Simulation summary

ScW2 (space group #227)
functional: DFT-r2SCAN
ε″ (interband, 0.5 eV): 99
ε″ (interband, 0.75 eV): 56
ε″ (interband, 1 eV): 35
ε″ (interband, 1.25 eV): 25
ε″ (interband, 1.5 eV): 20
ε″ (interband, 2 eV): 31

HfNb3V8 (space group P3m1)
functional: DFT-r2SCAN
ε″ (interband, 3 eV): 20
ε″ (interband, 5 eV): 11

Pd7InBi2Sb2 (space group #12)
functional: DFT-r2SCAN
ε″ (interband, 0.5 eV): 78
ε″ (interband, 0.75 eV): 51
ε″ (interband, 1 eV): 56
ε″ (interband, 1.25 eV): 50
ε″ (interband, 1.5 eV): 37
ε″ (interband, 2 eV): 20

CuRh2O4 (space group #141)
functional: DFT-r2SCAN
ε″ (interband, 0.5 eV): 20
ε″ (interband, 0.75 eV): 6.8
ε″ (interband, 1 eV): 5.7
ε″ (interband, 1.25 eV): 3.9
ε″ (interband, 1.5 eV): 2.0
ε″ (interband, 2 eV): 5.9

CaPt2AlGe (space group #129)
functional: DFT-r2SCAN
ε″ (interband, 0.5 eV): 88
ε″ (interband, 0.75 eV): 53
ε″ (interband, 1 eV): 30
ε″ (interband, 1.25 eV): 21
ε″ (interband, 1.5 eV): 16
ε″ (interband, 2 eV): 11

Ca2RhSn6 (space group #38)
functional: DFT-r2SCAN
ε″ (interband, 3 eV): 12
ε″ (interband, 5 eV): 6.3

Ba2CuAl7 (space group #115)
functional: DFT-r2SCAN
ε″ (interband, 0.5 eV): 53
ε″ (interband, 0.75 eV): 36
ε″ (interband, 1 eV): 26
ε″ (interband, 1.25 eV): 22
ε″ (interband, 1.5 eV): 19
ε″ (interband, 2 eV): 28

MgAuAl (space group #62)
functional: DFT-r2SCAN
ε″ (interband, 3 eV): 13
ε″ (interband, 5 eV): 3.3

Ta6Nb (space group #148)
functional: DFT-r2SCAN
ε″ (interband, 0.5 eV): 22
ε″ (interband, 0.75 eV): 8.5
ε″ (interband, 1 eV): 7.3
ε″ (interband, 1.25 eV): 7.9
ε″ (interband, 1.5 eV): 7.7
ε″ (interband, 2 eV): 6.5

SrZn3In (space group #107)
functional: DFT-r2SCAN
ε″ (interband, 0.5 eV): 48
ε″ (interband, 0.75 eV): 31
ε″ (interband, 1 eV): 28
ε″ (interband, 1.25 eV): 23
ε″ (interband, 1.5 eV): 18
ε″ (interband, 2 eV): 19

BaAl2 (space group #191)
functional: DFT-r2SCAN
ε″ (interband, 0.5 eV): 30
ε″ (interband, 0.75 eV): 23
ε″ (interband, 1 eV): 28
ε″ (interband, 1.25 eV): 17
ε″ (interband, 1.5 eV): 11
ε″ (interband, 2 eV): 4.4

VNi6Al (space group #123)
functional: DFT-r2SCAN
ε″ (interband, 3 eV): 15
ε″ (interband, 5 eV): 5.8

Ni3Pt (space group #139)
functional: DFT-r2SCAN
ε″ (interband, 0.5 eV): 84
ε″ (interband, 0.75 eV): 38
ε″ (interband, 1 eV): 35
ε″ (interband, 1.25 eV): 37
ε″ (interband, 1.5 eV): 34
ε″ (interband, 2 eV): 24

Sc3NiGa3Sn2 (space group P-62m)
functional: DFT-r2SCAN
ε″ (interband, 0.5 eV): 16
ε″ (interband, 0.75 eV): 14
ε″ (interband, 1 eV): 21
ε″ (interband, 1.25 eV): 29
ε″ (interband, 1.5 eV): 29
ε″ (interband, 2 eV): 20

ScNi2Al (space group Fm-3m)
functional: DFT-r2SCAN
ε″ (interband, 3 eV): 12
ε″ (interband, 5 eV): 12

MoPd4Pt4 (space group #139)
functional: DFT-r2SCAN
ε″ (interband, 0.5 eV): 109
ε″ (interband, 0.75 eV): 88
ε″ (interband, 1 eV): 67
ε″ (interband, 1.25 eV): 70
ε″ (interband, 1.5 eV): 51
ε″ (interband, 2 eV): 40

Fe4Co (space group #12)
functional: DFT-r2SCAN
ε″ (interband, 0.5 eV): 39
ε″ (interband, 0.75 eV): 28
ε″ (interband, 1 eV): 25
ε″ (interband, 1.25 eV): 24
ε″ (interband, 1.5 eV): 22
ε″ (interband, 2 eV): 18

YPt6B2 (space group #191)
functional: DFT-r2SCAN
ε″ (interband, 0.5 eV): 43
ε″ (interband, 0.75 eV): 17
ε″ (interband, 1 eV): 23
ε″ (interband, 1.25 eV): 22
ε″ (interband, 1.5 eV): 20
ε″ (interband, 2 eV): 17

EuSn3 (space group Pm-3m)
functional: DFT-r2SCAN
ε″ (interband, 3 eV): 8.9
ε″ (interband, 5 eV): 5.4

hexagonal Laves phase YOs2
functional: DFT-r2SCAN
ε″ (interband, 3 eV): 18
ε″ (interband, 5 eV): 11

TmCoIn5 (space group P4/mmm)
functional: DFT-r2SCAN
ε″ (interband, 0.5 eV): 39
ε″ (interband, 0.75 eV): 36
ε″ (interband, 1 eV): 29
ε″ (interband, 1.25 eV): 27
ε″ (interband, 1.5 eV): 26
ε″ (interband, 2 eV): 38

Ta2Cr3Si (space group #194)
functional: DFT-r2SCAN
ε″ (interband, 3 eV): 21
ε″ (interband, 5 eV): 11

LaZnIn5 (space group #123)
functional: DFT-r2SCAN
ε″ (interband, 3 eV): 11
ε″ (interband, 5 eV): 5.0

Ta6AlSn (space group #200)
functional: DFT-r2SCAN
ε″ (interband, 0.5 eV): 70
ε″ (interband, 0.75 eV): 45
ε″ (interband, 1 eV): 23
ε″ (interband, 1.25 eV): 25
ε″ (interband, 1.5 eV): 27
ε″ (interband, 2 eV): 26

Cu4Au5Zn (space group #123)
functional: DFT-r2SCAN
ε″ (interband, 0.5 eV): 49
ε″ (interband, 0.75 eV): 19
ε″ (interband, 1 eV): 6.9
ε″ (interband, 1.25 eV): 3.4
ε″ (interband, 1.5 eV): 1.9
ε″ (interband, 2 eV): 4.6

CaHfRh2 (space group #123)
functional: DFT-r2SCAN
ε″ (interband, 3 eV): 7.8
ε″ (interband, 5 eV): 11

BaSrCuGe2Si (space group #69)
functional: DFT-r2SCAN
ε″ (interband, 3 eV): 11
ε″ (interband, 5 eV): 7.3

Rh2FeSi (space group #139)
functional: DFT-r2SCAN
ε″ (interband, 3 eV): 20
ε″ (interband, 5 eV): 7.7

Pd2Ag5Au2 (space group #2)
functional: DFT-r2SCAN
ε″ (interband, 3 eV): 7.7
ε″ (interband, 5 eV): 4.3

Ca2RuSn3 (space group #194)
functional: DFT-r2SCAN
ε″ (interband, 0.5 eV): 6.8
ε″ (interband, 0.75 eV): 10
ε″ (interband, 1 eV): 17
ε″ (interband, 1.25 eV): 27
ε″ (interband, 1.5 eV): 35
ε″ (interband, 2 eV): 30

YScPdAg (space group F-43m)
functional: DFT-r2SCAN
ε″ (interband, 0.5 eV): 36
ε″ (interband, 0.75 eV): 18
ε″ (interband, 1 eV): 11
ε″ (interband, 1.25 eV): 6.7
ε″ (interband, 1.5 eV): 8.3
ε″ (interband, 2 eV): 8.0

CuAu2InTe4 (space group #121)
functional: r2SCAN+rVV10
ε″ (interband, 0.5 eV): 23
ε″ (interband, 0.75 eV): 16
ε″ (interband, 1 eV): 15
ε″ (interband, 1.25 eV): 7.5
ε″ (interband, 1.5 eV): 3.7
ε″ (interband, 2 eV): 3.2